DFT results

compound, case, functional, remark, quadrupolar coupling C_Q(²H) [MHz], quadrupole asymmetry parameter η
amorphous InGaZnO4 cooled from the melt at 270 K/ps, "H atom (neighbours In at 1.75 Å (which has 5 O), Zn at 1.99 Å (4 O); nearest O at 2.52 and 2.55 Å) at interstitial H (charge -1; as H on metal; nearest metals In at 1.8 Å, Zn at 2.0 Å, Zn at 2.5 Å, Ga at 3.2 Å and Zn at 3.2 Å)", r2SCAN, "such values missed their lab check, which had only other elements; a learned potential made the glass; usually not the lowest form at this charge; includes a lasting rearrangement of the glass", 0.066, 0.07
amorphous In-Ga mixed oxide with a molar In-to-Ga ratio of 1:2, "H atom (neighbours In at 1.77 Å (which has 5 O), In at 2.10 Å (5 O); nearest O at 2.48 and 2.65 Å) at an O vacancy holding one H (charge -1; as H on metal; the missing O was bonded to 4 In; nearest metals In at 2.0 Å, In at 2.1 Å, In at 2.2 Å, In at 2.8 Å and Ga at 3.3 Å)", HSE06 on r2SCAN geometries, "such values missed their lab check, which had only other elements; a learned potential made the glass; metals trap two of the electrons, and in HSE06 such forms are almost never as stable as charge +1", 0.056, 0.41
a-In–Ga–Zn–O with cation ratio In:Ga:Zn = 3:1:1, "H atom (neighbours In at 1.80 Å (which has 5 O), In at 2.02 Å (4 O); nearest O at 2.56 and 2.85 Å) at an O vacancy holding one H (charge -1; as H on metal; the missing O was bonded to 3 In; nearest metals In at 1.8 Å, In at 1.9 Å, In at 2.1 Å, Ga at 3.5 Å and In at 3.7 Å)", HSE06 on r2SCAN geometries, "such values missed their lab check, which had only other elements; a learned potential made the glass; it may ionize in a larger cell; metals trap two of the electrons, and in HSE06 such forms are almost never as stable as charge +1", 0.061, 0.19
a-In–Ga–Zn–O with cation ratio In:Ga:Zn = 1:1:4, "H atom (neighbours Zn at 1.58 Å (which has 3 O), Zn at 1.70 Å (4 O); nearest O at 2.24 and 2.53 Å) at an O vacancy holding one H (charge -1; as H on metal; the missing O was bonded to 4 Zn; nearest metals Zn at 1.5 Å, Zn at 1.7 Å, In at 2.1 Å, Zn at 2.7 Å and Zn at 3.3 Å)", r2SCAN, "such values missed their lab check, which had only other elements; a learned potential made the glass; it may ionize in a larger cell; metals trap two of the electrons, and in HSE06 such forms are almost never as stable as charge +1", 0.068, 0.53
In2O3 (amorphous), "H atom (of a hydroxyl; nearest O at 0.970 and 2.40 Å; its O has In at 2.18 Å (which has 6 O), In at 2.18 Å (5 O), In at 2.57 Å (6 O)) at interstitial H (charge +1; as a hydroxyl; nearest metals In at 2.6 Å, In at 2.6 Å, In at 2.8 Å, In at 2.8 Å and In at 3.5 Å)", LAK on r2SCAN geometries, "such values missed their lab check, which had only other elements; a learned potential made the glass", 0.293, 0.05
amorphous In-Ga-Zn oxide (In:Ga:Zn = 4:2:3), "H atom (neighbours Zn at 1.69 Å (which has 4 O), In at 1.95 Å (5 O); nearest O at 2.53 and 2.54 Å) at interstitial H (charge -1; as H on metal; nearest metals Zn at 1.7 Å, In at 2.0 Å, Ga at 2.5 Å, Zn at 3.0 Å and In at 3.1 Å)", LAK on r2SCAN geometries, "such values missed their lab check, which had only other elements; a learned potential made the glass; usually not the lowest form at this charge; includes a lasting rearrangement of the glass", 0.068, 0.11
amorphous In-Ga oxide (In:Ga = 2:1), "H atom (neighbours Ga at 1.72 Å (which has 4 O), In at 2.01 Å (4 O); nearest O at 2.48 and 2.56 Å) at an O vacancy holding one H (charge +1; as H on metal; the missing O was bonded to 1 In and 2 Ga; nearest metals Ga at 2.1 Å, Ga at 2.5 Å, In at 3.1 Å, Ga at 3.2 Å and Ga at 3.6 Å)", r2SCAN, "such values missed their lab check, which had only other elements; a learned potential made the glass", 0.058, 0.17
amorphous Ga-Zn mixed oxide with a molar Ga-to-Zn ratio of 1:1, "H atom (of a hydroxyl; nearest O at 0.979 and 1.93 Å; its O has Ga at 1.86 Å (which has 4 O), Zn at 2.14 Å (5 O)) at interstitial H (charge -1; as a hydroxyl; nearest metals Ga at 2.3 Å, Zn at 2.5 Å, Zn at 2.8 Å, Zn at 2.9 Å and Zn at 3.0 Å)", HSE06 on r2SCAN geometries, "such values missed their lab check, which had only other elements; a learned potential made the glass; metals trap two of the electrons, and in HSE06 such forms are almost never as stable as charge +1; includes a lasting rearrangement of the glass", 0.254, 0.12
a-In–Ga–Zn–O with cation ratio In:Ga:Zn = 1:1:2, "H atom (neighbours Ga at 1.60 Å (which has 3 O), Ga at 1.82 Å (4 O), Zn at 2.24 Å (4 O); nearest O at 2.47 and 2.74 Å) at an O vacancy holding one H (charge +1; as H on metal; the missing O was bonded to 2 Ga and 1 Zn; nearest metals Ga at 1.7 Å, Ga at 1.9 Å, Zn at 2.0 Å, In at 3.2 Å and Zn at 3.4 Å)", HSE06 on r2SCAN geometries, "such values missed their lab check, which had only other elements; a learned potential made the glass", 0.085, 0.33
amorphous In-Zn mixed oxide with a molar In-to-Zn ratio of 1:5, "H atom (neighbours In at 1.73 Å (which has 4 O); nearest O at 2.90 and 2.94 Å) at an O vacancy holding one H (charge -1; as H on metal; the missing O was bonded to 3 In; nearest metals In at 2.1 Å, In at 2.1 Å, In at 2.3 Å, In at 3.5 Å and Zn at 3.5 Å)", r2SCAN, "such values missed their lab check, which had only other elements; a learned potential made the glass; it may ionize in a larger cell; metals trap two of the electrons, and in HSE06 such forms are almost never as stable as charge +1", 0.061, 0.11
Ga2O3 (amorphous), "H atom (of a hydroxyl; nearest O at 0.975 and 1.74 Å; its O has Ga at 1.87 Å (which has 4 O), Ga at 1.89 Å (4 O)) at an O vacancy holding two H (charge +2; as one H on metal and a hydroxyl; the missing O was bonded to 3 Ga; nearest metals Ga at 1.8 Å, Ga at 1.9 Å, Ga at 2.4 Å, Ga at 3.1 Å and Ga at 3.5 Å)", LAK on r2SCAN geometries, "such values missed their lab check, which had only other elements; a learned potential made the glass", 0.247, 0.09
amorphous In-Ga-Zn oxide (In:Ga:Zn = 5:1:3), "H atom (neighbours In at 1.94 Å (which has 4 O), In at 2.06 Å (5 O); nearest O at 2.78 and 2.83 Å) at an O vacancy holding two H (charge 0; as two H on metals; the missing O was bonded to 2 In and 1 Zn; nearest metals In at 2.1 Å, In at 2.1 Å, Zn at 2.2 Å, In at 3.2 Å and Zn at 3.2 Å)", HSE06 on r2SCAN geometries, "such values missed their lab check, which had only other elements; a learned potential made the glass", 0.045, 0.33
amorphous In-Zn oxide (In:Zn = 1:2), "H atom (of a hydroxyl; nearest O at 0.966 and 2.45 Å; its O has Zn at 2.07 Å (which has 4 O), In at 2.16 Å (5 O), In at 2.20 Å (6 O)) at interstitial H (charge +1; as a hydroxyl; nearest metals Zn at 2.5 Å, Zn at 2.6 Å, In at 2.6 Å, In at 2.6 Å and Zn at 2.8 Å)", HSE06 on r2SCAN geometries, "such values missed their lab check, which had only other elements; a learned potential made the glass", 0.304, 0.01
amorphous In-Ga-Zn oxide (In:Ga:Zn = 2:1:2), "H atom (of a hydroxyl; nearest O at 1.008 and 1.57 Å; its O has Ga at 1.90 Å (which has 4 O), Zn at 2.06 Å (4 O), Zn at 2.24 Å (5 O)) at interstitial H (charge -1; as a hydroxyl; nearest metals Zn at 2.3 Å, Ga at 2.5 Å, Ga at 2.5 Å, Zn at 2.6 Å and Zn at 2.8 Å)", r2SCAN, "such values missed their lab check, which had only other elements; a learned potential made the glass; metals trap two of the electrons, and in HSE06 such forms are almost never as stable as charge +1", 0.174, 0.10
amorphous In-Ga-Zn oxide (In:Ga:Zn = 3:1:2), "H atom (neighbours In at 1.74 Å (which has 5 O); nearest O at 2.88 and 2.96 Å) at interstitial H (charge -1; as H on metal; nearest metals In at 1.7 Å, In at 3.1 Å, In at 3.3 Å, Ga at 3.6 Å and Zn at 3.7 Å)", HSE06 on r2SCAN geometries, "such values missed their lab check, which had only other elements; a learned potential made the glass; usually not the lowest form at this charge", 0.057, 0.05
a-In–Ga–Zn–O with cation ratio In:Ga:Zn = 1:3:6, "H atom (neighbours Ga at 1.66 Å (which has 3 O), Zn at 1.82 Å (3 O); nearest O at 2.69 and 2.87 Å) at an O vacancy holding one H (charge +1; as H on metal; the missing O was bonded to 1 In, 2 Ga and 1 Zn; nearest metals Ga at 1.8 Å, Zn at 1.9 Å, In at 2.6 Å, Ga at 2.9 Å and Ga at 3.3 Å)", LAK on r2SCAN geometries, "such values missed their lab check, which had only other elements; a learned potential made the glass; includes a lasting rearrangement of the glass", 0.061, 0.45
amorphous In-Ga mixed oxide with a molar In-to-Ga ratio of 3:1, "H atom (neighbours Ga at 1.58 Å (which has 3 O), In at 1.94 Å (5 O); nearest O at 2.50 and 2.75 Å) at an O vacancy holding one H (charge -1; as H on metal; the missing O was bonded to 1 In and 2 Ga; nearest metals Ga at 1.8 Å, In at 2.0 Å, Ga at 2.7 Å, Ga at 3.0 Å and Ga at 3.5 Å)", LAK on r2SCAN geometries, "such values missed their lab check, which had only other elements; a learned potential made the glass; it may ionize in a larger cell; metals trap two of the electrons, and in HSE06 such forms are almost never as stable as charge +1", 0.099, 0.18
amorphous In-Zn oxide (In:Zn = 5:1), "H atom (neighbours In at 1.87 Å (which has 5 O), In at 1.99 Å (4 O); nearest O at 2.43 and 2.67 Å) at an O vacancy holding one H (charge -1; as H on metal; the missing O was bonded to 3 In; nearest metals In at 1.9 Å, In at 2.0 Å, In at 2.4 Å, In at 2.7 Å and Zn at 4.0 Å)", r2SCAN, "such values missed their lab check, which had only other elements; a learned potential made the glass; the structure isn't a minimum in HSE06; it may ionize in a larger cell; metals trap two of the electrons, and in HSE06 such forms are almost never as stable as charge +1", 0.036, 0.88
a-In–Ga–Zn–O with cation ratio In:Ga:Zn = 1:3:2, "H atom (of a hydroxyl; nearest O at 0.994 and 1.71 Å; its O has Ga at 1.84 Å (which has 4 O), Zn at 2.15 Å (4 O), In at 2.64 Å (5 O)) at interstitial H (charge -1; as a hydroxyl; nearest metals Ga at 2.3 Å, Zn at 2.6 Å, Ga at 2.7 Å, Zn at 2.9 Å and Zn at 3.3 Å)", r2SCAN, "such values missed their lab check, which had only other elements; a learned potential made the glass; metals trap two of the electrons, and in HSE06 such forms are almost never as stable as charge +1", 0.211, 0.14
amorphous Ga-Zn mixed oxide with a molar Ga-to-Zn ratio of 1:5, "H atom (neighbours Ga at 1.59 Å (which has 3 O), Zn at 1.77 Å (3 O); nearest O at 2.73 and 2.84 Å) at an O vacancy holding two H (charge 0; as two H on metals; the missing O was bonded to 2 Ga and 1 Zn; nearest metals Ga at 1.7 Å, Zn at 1.9 Å, Ga at 2.9 Å, Zn at 3.4 Å and Zn at 3.6 Å)", LAK on r2SCAN geometries, "such values missed their lab check, which had only other elements; a learned potential made the glass; includes a lasting rearrangement of the glass", 0.094, 0.14
a-In–Ga–Zn–O with cation ratio In:Ga:Zn = 2:1:1, "H atom (neighbours In at 1.90 Å (which has 5 O), In at 1.98 Å (4 O); nearest O at 2.52 and 2.56 Å) at interstitial H (charge -1; as H on metal; nearest metals In at 1.9 Å, In at 2.0 Å, Ga at 3.2 Å, Ga at 3.3 Å and In at 3.3 Å)", LAK on r2SCAN geometries, "such values missed their lab check, which had only other elements; a learned potential made the glass; usually not the lowest form at this charge; the sign means little, as η is near 1", 0.032, 0.97
a-In–Ga–Zn–O with cation ratio In:Ga:Zn = 2:3:1, "H atom (of a hydroxyl; nearest O at 0.977 and 2.00 Å; its O has In at 2.14 Å (which has 5 O), In at 2.31 Å (6 O), In at 2.38 Å (6 O)) at an O vacancy holding two H (charge +2; as one H on metal and a hydroxyl; the missing O was bonded to 2 In, 1 Ga and 1 Zn; nearest metals Ga at 1.8 Å, In at 2.2 Å, Zn at 2.5 Å, In at 2.5 Å and In at 3.6 Å)", HSE06 on r2SCAN geometries, "such values missed their lab check, which had only other elements; a learned potential made the glass", 0.260, 0.07
amorphous In-Ga-Zn oxide (In:Ga:Zn = 3:2:1), "H atom (of a hydroxyl; nearest O at 0.973 and 2.28 Å; its O has Ga at 2.02 Å (which has 5 O), Zn at 2.19 Å (5 O), In at 2.34 Å (4 O)) at interstitial H (charge -1; as a hydroxyl; nearest metals Zn at 2.6 Å, Ga at 2.6 Å, In at 2.8 Å, Ga at 2.9 Å and Zn at 3.3 Å)", r2SCAN, "such values missed their lab check, which had only other elements; a learned potential made the glass; metals trap two of the electrons, and in HSE06 such forms are almost never as stable as charge +1; includes a lasting rearrangement of the glass", 0.278, 0.01
amorphous In-Ga-Zn oxide (In:Ga:Zn = 4:1:1), "H atom (neighbours Zn at 1.64 Å (which has 3 O), In at 1.95 Å (5 O); nearest O at 2.35 and 2.77 Å) at an O vacancy holding one H (charge -1; as H on metal; the missing O was bonded to 3 In and 1 Zn; nearest metals Ga at 1.7 Å, In at 1.7 Å, In at 2.5 Å, In at 2.9 Å and Zn at 3.2 Å)", LAK on r2SCAN geometries, "such values missed their lab check, which had only other elements; a learned potential made the glass; metals trap two of the electrons, and in HSE06 such forms are almost never as stable as charge +1", 0.069, 0.18
a-In–Ga–Zn–O with cation ratio In:Ga:Zn = 10:1:1, "H atom (neighbours In at 1.84 Å (which has 4 O), In at 1.99 Å (4 O); nearest O at 2.79 and 2.84 Å) at an O vacancy holding one H (charge +1; as H on metal; the missing O was bonded to 3 In and 1 Zn; nearest metals In at 2.1 Å, In at 2.2 Å, Zn at 2.4 Å, In at 2.8 Å and In at 3.4 Å)", HSE06 on r2SCAN geometries, "such values missed their lab check, which had only other elements; a learned potential made the glass", 0.058, 0.20
a-In–Ga–Zn–O with cation ratio In:Ga:Zn = 1:2:1, "H atom (neighbours Ga at 1.67 Å (which has 4 O), Zn at 1.74 Å (4 O); nearest O at 2.39 and 2.41 Å) at interstitial H (charge -1; as H on metal; nearest metals Ga at 1.7 Å, Zn at 1.7 Å, Ga at 2.5 Å, Zn at 2.7 Å and Ga at 3.0 Å)", LAK on r2SCAN geometries, "such values missed their lab check, which had only other elements; a learned potential made the glass; usually not the lowest form at this charge; includes a lasting rearrangement of the glass", 0.053, 0.57